Hg$_{2}$MgTe$_{3}$ (space group No. 36), (1 0 0) slab, 6.9 Å thick | LDA (remark: doubtful: it includes the strain energy of another functional's geometry) | surface energy 0.23 J/m2
CoCr$_{8}$ (space group No. 139) | MEAM (force field) | lowest optical phonon at the zone centre (negative if imaginary) 86.95 cm⁻¹
CuCaSrGe$_{2}$Si (space group No. 69), neutral germanium self-interstitial, 24 atoms per supercell | GGA-PBEsol | density of states within about 0.4 eV of the Fermi level 0.298 states/eV per atom
Ag2S (space group P212121), (001) surface, 10.6 Å film | HSE | computed band gap 0.87 eV [expt.: bulk Ag2S (P21/c): band gap 1.14 eV]
Ag$_{4}$TiSc (space group No. 123), (1 0 1) slab, 12.8 Å thick | SevenNet-l3i5 (machine-learned potential) | surface energy 1.20 J/m2
Mn3Fe4 (space group R3), Ni substituting for Fe (site 2 of 2), 1 in 20 | r²SCAN+rVV10 (remark: doubtful: the run may have ended in a false, metastable or unconverged electronic or spin state) | density of states within about 0.4 eV of the Fermi level 0.738 states/eV per atom | spin polarisation near the Fermi level -60.01 % | net spin moment of the cell 106.8 μB | largest spin moment on one atom 3.680 μB
MnFe6CoB4 (space group Cmm2), neutral B vacancy (next to 2 B and 8 Fe), 36-atom cell | r²SCAN+rVV10 | density of states within about 0.4 eV of the Fermi level 0.515 states/eV per atom | spin polarisation near the Fermi level -33.83 % | net spin moment of the cell 55.36 μB | largest spin moment on one atom 2.807 μB
ZnAu$_{4}$LaMg$_{2}$ (space group No. 166), (10$\bar{1}$0) slab, 5.2 Å thick | r²SCAN | work function 3.65 eV
Ti$_{5}$As$_{2}$S (space group No. 55), (0 1 0) slab, 15.1 Å thick | rMS-RPBEl | density of states within about 0.2 eV of the Fermi level 0.707 states/eV per atom
HgPb$_{2}$S$_{2}$I$_{2}$ (space group No. 12), (0 1 0) slab, 11.1 Å thick | TM (remark: doubtful: it includes the strain energy of another functional's geometry) | surface energy 0.30 J/m2
CdAlAsSe (space group R3m) | r²SCAN | lattice constant a 4.120 Å | lattice constant c 20.74 Å | density 4.793 g/cm³ | mean distance to the nearest neighbour 2.482 Å | mean distance from Al to its 4 nearest neighbours 2.469 Å
Heusler SnNi$_{2}$Ti, (1 1 0) slab, 4.3 Å thick | WC | density of states within about 0.2 eV of the Fermi level 1.010 states/eV per atom